Calculated properties

trigonal Pd2Al3 intermetallic (space group No. 164), freestanding 0.98-nm-diameter nanowire oriented along the [2-1-10] direction, wire stoichiometry Al12Pd8, 20 atoms in the 1D unit cell, temperature 300 K, axial current flow / PBEsol + non-self-consistent spin-orbit coupling on rescaled r²SCAN geometries (remark: not checked against measurements) / ballistic-limit conductance (chemical potential shift Δμ = -0.2 eV) 8.19 G₀ / ballistic-limit conductance (chemical potential shift Δμ = -0.1 eV) 8.15 G₀ / ballistic-limit conductance (chemical potential shift Δμ = +0.1 eV) 7.69 G₀ / ballistic-limit conductance (chemical potential shift Δμ = +0.2 eV) 7.29 G₀
HfSi2 (space group Cmcm), free-standing 0.82 nm diameter [100] nanowire, 12 atoms per repeat, as Hf4Si8, 300 K, current along the wire / r2SCAN meta-GGA (remark: not checked against measurements; partly reconstructed from the ideal cut) / ballistic-limit conductance (chemical potential shift Δμ = -0.2 eV) 3.81 G₀ / ballistic-limit conductance (chemical potential shift Δμ = -0.1 eV) 3.33 G₀ / ballistic-limit conductance (chemical potential shift Δμ = +0.1 eV) 2.80 G₀ / ballistic-limit conductance (chemical potential shift Δμ = +0.2 eV) 2.84 G₀
tetragonal Al3Hf intermetallic (space group No. 139), freestanding 0.62-nm-diameter nanowire oriented along the [100] direction, tI8 D0₂₂ lattice, 7 atoms per period, as Al5Hf2, at 300 K, current parallel to the wire / RPBE on rescaled r²SCAN geometries (remark: not checked against measurements; very sensitive to the Fermi level; run without spin, though it may be magnetic) / ballistic-limit conductance (chemical potential shift Δμ = -0.2 eV) 1.15 G₀ / ballistic-limit conductance (chemical potential shift Δμ = -0.1 eV) 1.16 G₀ / ballistic-limit conductance (chemical potential shift Δμ = +0.1 eV) 4.03 G₀ / ballistic-limit conductance (chemical potential shift Δμ = +0.2 eV) 3.72 G₀
cubic ruthenium aluminide (space group No. 221), freestanding 1.83-nm-diameter nanowire oriented along the [110] direction, wire stoichiometry Al42Ru42, 84 atoms in the 1D unit cell, temperature 300 K, axial current flow / PBEsol on rescaled r²SCAN geometries (remark: not checked against measurements; functionals differ widely on its moments; the k-mesh may miscount a channel) / ballistic-limit conductance (chemical potential shift Δμ = -0.2 eV) 18.5 G₀ / ballistic-limit conductance (chemical potential shift Δμ = -0.1 eV) 17.9 G₀ / ballistic-limit conductance (chemical potential shift Δμ = +0.1 eV) 14.5 G₀ / ballistic-limit conductance (chemical potential shift Δμ = +0.2 eV) 14.0 G₀
trigonal Cu2Al3 intermetallic (space group No. 164), freestanding 1.22-nm-diameter nanowire oriented along the [0001] direction, wire stoichiometry Al24Cu16, 40 atoms in the 1D unit cell, temperature 300 K, axial current flow / PBEsol on rescaled r²SCAN geometries (remark: not checked against measurements) / ballistic conductance 6.95 G₀ / conductance per unit cross-section in the ballistic limit 0.463 ×10¹⁵ S/m² / ballistic conductance per unit area normalised by its bulk value 0.809 / conductivity relative to bulk at the same constant relaxation time 0.370
TiN (space group Fm-3m), free-standing 1.58 nm diameter [110] nanowire, 62 atoms per repeat, as Ti31N31, 300 K, current along the wire / r2SCAN meta-GGA (remark: not checked against measurements; magnetic here, unlike the bulk, perhaps spuriously) / ballistic conductance 10.3 G₀ / conductance per unit cross-section in the ballistic limit 0.405 ×10¹⁵ S/m² / ballistic conductance per unit area normalised by its bulk value 0.322 / conductivity relative to bulk at the same constant relaxation time 0.144 / G↑/(G↑ + G↓) in the ballistic limit (↑ = majority spin) 44 %
orthorhombic iridium monosilicide (space group No. 62), freestanding 1.33-nm-diameter nanowire oriented along the [010] direction, wire stoichiometry Ir16Si16, 32 atoms in the 1D unit cell, temperature 300 K, axial current flow / PBEsol on rescaled r²SCAN geometries (remark: not checked against measurements) / ballistic-limit conductance (chemical potential shift Δμ = -0.2 eV) 11.1 G₀ / ballistic-limit conductance (chemical potential shift Δμ = -0.1 eV) 11.2 G₀ / ballistic-limit conductance (chemical potential shift Δμ = +0.1 eV) 12.2 G₀ / ballistic-limit conductance (chemical potential shift Δμ = +0.2 eV) 11.9 G₀
cubic triniobium aluminide (space group No. 223), freestanding 0.77-nm-diameter nanowire oriented along the [111] direction, wire stoichiometry Al6Nb18, 24 atoms in the 1D unit cell, temperature 300 K, axial current flow / r2SCAN meta-GGA (remark: not checked against measurements; magnetic here, unlike the bulk, perhaps spuriously; functionals differ widely on its moments) / ballistic conductance 2.55 G₀ / conductance per unit cross-section in the ballistic limit 0.421 ×10¹⁵ S/m² / ballistic conductance per unit area normalised by its bulk value 0.411 / conductivity relative to bulk at the same constant relaxation time 0.528 / G↑/(G↑ + G↓) in the ballistic limit (↑ = majority spin) 20 %
tetragonal zirconium trialuminide (space group No. 139), freestanding 0.81-nm-diameter nanowire oriented along the [100] direction, D0_23, 12-atom axial repeat (Al9Zr3), T = 300 K, axial transport / r2SCAN meta-GGA (remark: not checked against measurements; magnetic here, unlike the bulk, perhaps spuriously; functionals differ widely on its moments; its moments gain little, and may vanish with more k-points) / ballistic-limit conductance (chemical potential shift Δμ = -0.2 eV) 4.21 G₀ / ballistic-limit conductance (chemical potential shift Δμ = -0.1 eV) 4.00 G₀ / ballistic-limit conductance (chemical potential shift Δμ = +0.1 eV) 3.27 G₀ / ballistic-limit conductance (chemical potential shift Δμ = +0.2 eV) 3.80 G₀
cubic zirconium mononitride (space group No. 225), freestanding 1.03-nm-diameter nanowire oriented along the [100] direction, wire stoichiometry Zr16N16, 32 atoms in the 1D unit cell, temperature 300 K, axial current flow / PBEsol + non-self-consistent spin-orbit coupling on rescaled r²SCAN geometries (remark: not checked against measurements) / ballistic-limit conductance (chemical potential shift Δμ = -0.2 eV) 8.53 G₀ / ballistic-limit conductance (chemical potential shift Δμ = -0.1 eV) 9.66 G₀ / ballistic-limit conductance (chemical potential shift Δμ = +0.1 eV) 10.3 G₀ / ballistic-limit conductance (chemical potential shift Δμ = +0.2 eV) 11.1 G₀
cubic osmium monosilicide (space group No. 221), freestanding 0.44-nm-diameter nanowire oriented along the [111] direction, wire stoichiometry Os3Si3, 6 atoms in the 1D unit cell, temperature 300 K, axial current flow / r2SCAN meta-GGA (remark: not checked against measurements; magnetic here, unlike the bulk, perhaps spuriously) / ballistic-limit conductance (chemical potential shift Δμ = -0.2 eV) 3.00 G₀ / ballistic-limit conductance (chemical potential shift Δμ = -0.1 eV) 3.00 G₀ / ballistic-limit conductance (chemical potential shift Δμ = +0.1 eV) 3.00 G₀ / ballistic-limit conductance (chemical potential shift Δμ = +0.2 eV) 3.26 G₀
RhSi (space group P213), free-standing 0.44 nm diameter [110] nanowire, 8 atoms per repeat, as Rh4Si4, 300 K, current along the wire / r2SCAN meta-GGA (remark: not checked against measurements; partly reconstructed from the ideal cut; magnetic here, unlike the bulk, perhaps spuriously; another spin state competes; another spin state is nearly tied, and may conduct very differently) / ballistic conductance 1.38 G₀ / conductance per unit cross-section in the ballistic limit 0.690 ×10¹⁵ S/m² / ballistic conductance per unit area normalised by its bulk value 7.03 / conductivity relative to bulk at the same constant relaxation time 11.7 / G↑/(G↑ + G↓) in the ballistic limit (↑ = majority spin) 36 %
tetragonal titanium aluminide (space group No. 123), freestanding 1.71-nm-diameter nanowire oriented along the [110] direction, Miller indices referred to the four-atom cell, 40 atoms per repeat, Al20Ti20, at 300 K, current parallel to the wire axis / PBEsol on rescaled r²SCAN geometries (remark: not checked against measurements) / ballistic conductance 15.5 G₀ / conductance per unit cross-section in the ballistic limit 0.532 ×10¹⁵ S/m² / ballistic conductance per unit area normalised by its bulk value 0.599 / conductivity relative to bulk at the same constant relaxation time 0.357 / G↑/(G↑ + G↓) in the ballistic limit (↑ = majority spin) 46 %
cubic purple gold (space group No. 225), freestanding 0.83-nm-diameter nanowire oriented along the [100] direction, wire stoichiometry Al12Au6, 18 atoms in the 1D unit cell, temperature 300 K, axial current flow / PBEsol + non-self-consistent spin-orbit coupling on rescaled r²SCAN geometries (remark: not checked against measurements) / ballistic-limit conductance (chemical potential shift Δμ = -0.2 eV) 3.18 G₀ / ballistic-limit conductance (chemical potential shift Δμ = -0.1 eV) 3.81 G₀ / ballistic-limit conductance (chemical potential shift Δμ = +0.1 eV) 4.20 G₀ / ballistic-limit conductance (chemical potential shift Δμ = +0.2 eV) 4.19 G₀
orthorhombic ruthenium silicide Ru2Si (space group No. 62), freestanding 0.87-nm-diameter nanowire oriented along the [100] direction, wire stoichiometry Ru16Si8, 24 atoms in the 1D unit cell, temperature 300 K, axial current flow / r2SCAN meta-GGA (remark: not checked against measurements; partly reconstructed from the ideal cut) / ballistic-limit conductance (chemical potential shift Δμ = -0.2 eV) 3.75 G₀ / ballistic-limit conductance (chemical potential shift Δμ = -0.1 eV) 2.90 G₀ / ballistic-limit conductance (chemical potential shift Δμ = +0.1 eV) 3.17 G₀ / ballistic-limit conductance (chemical potential shift Δμ = +0.2 eV) 4.36 G₀
cubic nickel (space group No. 225), freestanding 0.87-nm-diameter nanowire oriented along the [110] direction, periodic cell of 14 atoms, current parallel to the wire, at 300 K / DFT (PBEsol) (remark: not checked against measurements) / ballistic-limit conductance (chemical potential shift Δμ = -0.2 eV) 12.2 G₀ / ballistic-limit conductance (chemical potential shift Δμ = -0.1 eV) 12.5 G₀ / ballistic-limit conductance (chemical potential shift Δμ = +0.1 eV) 12.1 G₀ / ballistic-limit conductance (chemical potential shift Δμ = +0.2 eV) 11.3 G₀